First-principles data

Q: What does r2SCAN+rVV10//rev-vdW-DF2 give for the surface reaction Al(CH$_{3}$)$_{2}$(ads) + RhCl(CO)$_{2}$(ads) → Al(CH$_{3}$)$_{2}$Cl(ads) + Rh(CO)$_{2}$(ads) on Rh(100) (remark: the same calculation in rev-vdW-DF2 missed its lab check)?
A: The activation barrier from reactants adsorbed at infinite separation is 0.38 eV.

Task: estimate the r2SCAN+rVV10//rev-vdW-DF2 result for the MoO$_{2}$Br$_{2}$* + H* -> MoO$_{2}$Br* + HBr* step on the Si-terminated Mo$_{5}$Si$_{3}$(110) slab (remark: the same calculation in rev-vdW-DF2 missed its lab check; a much lower path may exist).
Answer: activation barrier from reactants adsorbed at infinite separation 2.35 eV

Q: What does optB88-vdW//rev-vdW-DF2 give for the reaction Al(CH3CH(CH2)CH3)3Cl* + ZrCl3* → Al(CH3CH(CH2)CH3)2Cl* + Zr(CH3CH(CH2)CH3)Cl3* on Al-terminated D023-ZrAl3(110) (remark: the same calculation in rev-vdW-DF2 missed its lab check)?
A: The activation barrier from reactants adsorbed at infinite separation is 0.64 eV.

Q: What does optB88-vdW//rev-vdW-DF2 give for AlCl3* + NiCl2* -> AlCl4* + NiCl* on Al-terminated NiAl (100) (remark: the same calculation in rev-vdW-DF2 missed its lab check; close to its periodic image, so may depend on the cell's size)?
A: The activation barrier from reactants adsorbed at infinite separation is 0.78 eV.

Q: What does rev-vdW-DF2 give for the reaction Ru(hfac)2(CO)2* + H* → Ru(hfac)(CO)2* + Hhfac* on Ru(0001) precovered with 5.0 H per nm² (1.59 nm² cell, Hhfac: hexafluoroacetylacetone (enol), hfac: hexafluoroacetylacetonate) (remark: this method missed its lab check on clean surfaces' barriers; the layer rearranges into a higher form than its reference, and a lower one may exist; the search may have missed a lower arrangement of the layer; DFT didn't follow the whole path)?
A: The activation barrier from reactants adsorbed at infinite separation is 1.03 eV.

Q: What does RPBE//rev-vdW-DF2 give for the reaction CHCHCHCHCHO* + O* → CHCHCHCHCO* + OH* on Pt(111)?
A: The activation barrier from reactants adsorbed at infinite separation is 1.23 eV.

Q: What does optB88-vdW//rev-vdW-DF2 give for the reaction SiH4* + F* → SiH3* + HF* on Si/Ti-terminated Ti5Si3(0001) (remark: the same calculation in rev-vdW-DF2 missed its lab check; the program warned about an electronic state; a lower path, on which other bonds change too, may exist; a much lower path may exist)?
A: The activation barrier from reactants adsorbed at infinite separation is 3.09 eV.

Task: estimate the optB88-vdW//rev-vdW-DF2 result for the reaction Cu(Cp)* + H* → Cu* + CpH* on Al/Cu-terminated η2-CuAl(001) (axes b < c < a) (remark: the same calculation in rev-vdW-DF2 missed its lab check; the saddle is only one stage's, and another may be higher; DFT didn't follow the whole path).
Answer: activation barrier from reactants adsorbed at infinite separation 1.27 eV

Q: What does rev-vdW-DF2 give for CHCHCCH* + O* → CHCCHC* + OH* on Ir(100) (remark: this method missed its lab check)?
A: The activation barrier from reactants adsorbed at infinite separation is 1.01 eV.

Task: estimate the r2SCAN+rVV10//rev-vdW-DF2 result for the reaction NH$_{3}$(a) + O(a) → NH$_{2}$(a) + OH(a) on Sc/Si-terminated (010) ScSi (axis setting c < a < b) (remark: the same calculation in rev-vdW-DF2 missed its lab check; a lower minimum lies just before the saddle).
Answer: activation barrier from reactants adsorbed at infinite separation 0.37 eV

Task: estimate the RPBE//rev-vdW-DF2 result for the reaction Ni(iPr-amd)2* + H* → Ni(iPr-amd)* + HiPr-amd* on Ni/Si-terminated NiSi(111) (HiPr-amd: N,N'-diisopropylacetamidine, iPr-amd: N,N'-diisopropylacetamidinate) (remark: the surface itself rearranges).
Answer: activation barrier from reactants adsorbed at infinite separation 0.80 eV

Q: What does r2SCAN+rVV10//rev-vdW-DF2 give for the reaction Al(CH3CH(CH2)CH3)2* + Ni(tmeda)Cl2* → Al(CH3CH(CH2)CH3)2Cl* + Ni(tmeda)Cl* on Al-terminated Ni2Al3(10-11) (tmeda: tetramethylethylenediamine) (remark: the same calculation in rev-vdW-DF2 missed its lab check; only an estimate, as no saddle converged)?
A: The activation barrier from reactants adsorbed at infinite separation is 1.10 eV.

Task: estimate the rev-vdW-DF2 result for the MoF$_{6}$* + H* → MoF$_{5}$* + HF* step on Si-terminated Mo$_{3}$Si(110) bearing a H precoverage of 14.8 atoms per nm² (1.35 nm² of surface per periodic cell) (remark: this method missed its lab check on clean surfaces' barriers; the layer rearranges into a higher form than its reference, and a lower one may exist).
Answer: activation barrier from reactants adsorbed at infinite separation 1.87 eV and transition-state energy relative to that on the clean surface, both referenced to the gas phase 0.39 eV

Q: What does RPBE//rev-vdW-DF2 give for NiCl$_{2}$* + Al* → AlCl* + NiCl* on Ni(111) (remark: the saddle is only one stage's, and another may be higher; a lower minimum lies just before the saddle; DFT didn't follow the whole path; the top lies below the separated reactants or products)?
A: The activation barrier from reactants adsorbed at infinite separation is -0.28 eV.

Task: estimate the RPBE//rev-vdW-DF2 result for the surface reaction SiH$_{4}$(ads) + Br(ads) → SiH$_{3}$(ads) + HBr(ads) on Si-terminated hexagonal MoSi$_{2}$(10$\bar{1}$1) (remark: the surface itself rearranges).
Answer: activation barrier from reactants adsorbed at infinite separation 1.83 eV

Q: What does RPBE//rev-vdW-DF2 give for the reaction SiH4* + Cl* → SiH3* + HCl* on Ni-terminated δ-Ni2Si(100) (axes b < a < c) precovered with 5.7 Cl per nm² (1.05 nm² of surface per periodic cell) (remark: the barrier may be too high, as the path starts above the reactants' lowest state)?
A: The activation barrier from reactants adsorbed at infinite separation is 1.57 eV and the transition-state energy relative to that on the clean surface, both referenced to the gas phase is 1.50 eV.

Task: estimate the optB88-vdW//rev-vdW-DF2 result for the reaction Cu(P(CH3)3)(Cp)* + H* → Cu(P(CH3)3)* + CpH* on Al/Cu-terminated θ-CuAl2(101) (remark: the same calculation in rev-vdW-DF2 missed its lab check; a bond is so stretched that an adsorbate may be little more than its pieces; only an estimate, as no saddle converged).
Answer: activation barrier from reactants adsorbed at infinite separation 0.73 eV

Q: What does rev-vdW-DF2 give for the reaction TaHCp2(NH)* + H* → TaCp2(NH)* + H2* on N-terminated ε-TaN(10-11) (remark: this method missed its lab check; the barrier may be far too high, as the path may not begin at the reactant's lowest pose; the path's real top is probably higher; probably too high; only an estimate, as no saddle converged; a reactant or product has no intact minimum)?
A: The activation barrier from reactants adsorbed at infinite separation is 2.06 eV.

Q: What does r2SCAN+rVV10//rev-vdW-DF2 give for the reaction NH* + O* → OH* + N* on Si-terminated CoSi2(111) precovered with 9.9 N per nm² (1.12 nm² of surface per periodic cell) (remark: the same calculation in rev-vdW-DF2 missed its lab check on clean surfaces' barriers; the surface itself rearranges; the layer rearranges into a higher form than its reference, and a lower one may exist; an adsorbed state may be short-lived; the program warned about an electronic state; may include a further rebuilding of the surface; a lower minimum lies just before the saddle)?
A: The activation barrier from reactants adsorbed at infinite separation is 0.56 eV.

Task: estimate the rev-vdW-DF2 result for the reaction HfCpCl3* + H* → HfCpCl2* + HCl* on Hf/N-terminated HfN(100) (remark: this method missed its lab check; freeing the products takes more than this barrier; only an estimate, as no saddle converged; a reactant or product has no intact minimum).
Answer: activation barrier from reactants adsorbed at infinite separation 2.65 eV

Q: What does RPBE//rev-vdW-DF2 give for the surface step TiI4* + SiI3* → TiI3* + SiI4* at the Si-terminated (210) surface of TiSi (axes b < c < a) (remark: an adsorbate has partly split; further bonds break past the saddle)?
A: The activation barrier from reactants adsorbed at infinite separation is 0.71 eV.

Task: estimate the RPBE//rev-vdW-DF2 result for the reaction RhCl3* + Si* → RhCl2* + SiCl* on Si-terminated MnP-type RhSi(011) (axes b < a < c) precovered with 12.6 Si per nm² (1.58 nm² of surface per periodic cell) (remark: the surface itself rearranges; the layer rearranges into a higher form than its reference, and a lower one may exist; it may split as it lands; the barrier may be too high, as the path starts above the reactants' lowest state; the search may have missed a lower arrangement of the layer; further bonds break past the saddle).
Answer: activation barrier from reactants adsorbed at infinite separation 2.38 eV

Task: estimate the RPBE//rev-vdW-DF2 result for MoCl$_{5}$* + B* → MoCl$_{4}$* + BCl* on Mo(321) (16.2 B/nm² precoverage) (1.11 nm² of surface per periodic cell) (remark: it may split as it lands; the search may have missed a lower arrangement of the layer).
Answer: activation barrier from reactants adsorbed at infinite separation 0.57 eV

Q: What does RPBE//rev-vdW-DF2 give for the reaction Co(tmeda)Cl2* + B* → Co(tmeda)Cl* + BCl* on Co(0001) (tmeda: tetramethylethylenediamine) (remark: a bond is so stretched that an adsorbate may be little more than its pieces; the path may not begin at the reactant's pose; only an estimate, as no saddle converged; further bonds break past the saddle)?
A: The activation barrier from reactants adsorbed at infinite separation is 0.92 eV.